Computed values

With r2SCAN-D4//ωB97X-D3(BJ), we obtain for the gas-phase dissociative electron attachment e⁻ + HfCp2H → HfCp2 + H⁻ (remark: not checked against measurements; a ground state's spin is unsure) an E_th (thermochemical, 0 K) of 2.59 eV.

With ωB97M-V//ωB97X-D3(BJ), we obtain for the gas-phase dissociative ionization e⁻ + GeCl2(OMe2) → GeCl(OMe2) + Cl⁺ + 2 e⁻ (remark: not checked against measurements) an E_th (thermochemical, 0 K) of 17.14 eV.

With B2GP-PLYP-D3(BJ)//ωB97X-D3(BJ), we obtain for the gas-phase ion-pair formation e⁻ + WO2(OMe)2 → WO(OMe)2⁺ + O⁻ + e⁻ (remark: not checked against measurements) an E_th (thermochemical, 0 K) of 12.83 eV.

With CCSD(T)//ωB97X-D3(BJ), we obtain for the MoO(OH)2 + O⁻ channel of DEA to gaseous MoO2(OH)2 (remark: not checked against measurements; some of this molecule's thresholds have a large triples correction; a ground state's spin is unsure) an E_th (thermochemical, 0 K) of 5.24 eV.

Calculations on the gas-phase ion-pair formation e⁻ + SnMe3F → SnMe3⁺ + F⁻ + e⁻ with PBE0-D3(BJ)//ωB97X-D3(BJ) (remark: not checked against measurements) yield an E_th (thermochemical, 0 K) of 8.26 eV.

Calculations on the gas-phase dissociative ionization e⁻ + InCl2(OSiH3) → InCl(OSiH3) + Cl⁺ + 2 e⁻ with B2GP-PLYP-D3(BJ)//ωB97X-D3(BJ) (remark: not checked against measurements) yield an E_th (thermochemical, 0 K) of 16.50 eV.

Calculations on the gas-phase ion-pair formation e⁻ + RuEt(CO) → RuEt⁻ + CO⁺ + e⁻ with CCSD(T)//ωB97X-D3(BJ) (remark: not checked against measurements) yield an E_th (thermochemical, 0 K) of 15.56 eV.

With B2GP-PLYP-D3(BJ)//ωB97X-D3(BJ), we obtain for the gas-phase dissociative electron attachment e⁻ + [CuCl]2 → CuCl⁻ + CuCl (remark: not checked against measurements) an E_th (thermochemical, 0 K) of 0.91 eV.

Calculations on the gas-phase dissociative electron attachment e⁻ + CHF2CH2 → CH2=CF2 + H⁻ (parent molecule: 2,2-difluoroethyl radical) with B2GP-PLYP-D3(BJ)//ωB97X-D3(BJ) (remark: not checked against measurements) yield an E_th (thermochemical, 0 K) of 1.00 eV.

With PBE0-D3(BJ)//ωB97X-D3(BJ), we obtain for the reaction TeI4(g) + e⁻ → TeI3⁺(g) + I(g) + 2e⁻ (remark: not checked against measurements) an E_th (thermochemical, 0 K) of 8.49 eV.

Calculations on the CO⁺ + FeI(CO) + 2e⁻ fragmentation channel of gas-phase FeI(CO)2 under electron impact with B2GP-PLYP-D3(BJ)//ωB97X-D3(BJ) (remark: not checked against measurements) yield an E_th (thermochemical, 0 K) of 14.60 eV.

Calculations on TiCl3⁻ formation through loss of neutral SiCl3 in DEA to gaseous Ti(SiCl3)Cl3 with B2GP-PLYP-D3(BJ)//ωB97X-D3(BJ) (remark: not checked against measurements) yield an E_th (thermochemical, 0 K) of 0.00 eV.

Calculations on dissociative ionization of gaseous Ti(O)H2 into Ti(O)H + H⁺ + 2 e⁻ by electron impact with PBE0-D3(BJ)//ωB97X-D3(BJ) (remark: not checked against measurements) yield an E_th (thermochemical, 0 K) of 16.15 eV.

Calculations on the gas-phase dissociative ionization e⁻ + ZnMe2(NH3) → ZnMe(NH3) + CH3⁺ + 2 e⁻ with B2GP-PLYP-D3(BJ)//ωB97X-D3(BJ) (remark: not checked against measurements) yield an E_th (thermochemical, 0 K) of 12.89 eV.

Calculations on the SnBr3 + Br⁻ channel of DEA to gaseous SnBr4 with ωB97M-V//ωB97X-D3(BJ) (remark: not checked against measurements) yield an E_th (thermochemical, 0 K) of -0.35 eV.

With PBE0-D3(BJ)//ωB97X-D3(BJ), we obtain for dissociative ionization of gaseous SF3Cl into SF2Cl + F⁺ + 2 e⁻ by electron impact (remark: not checked against measurements) an E_th (thermochemical, 0 K) of 21.02 eV.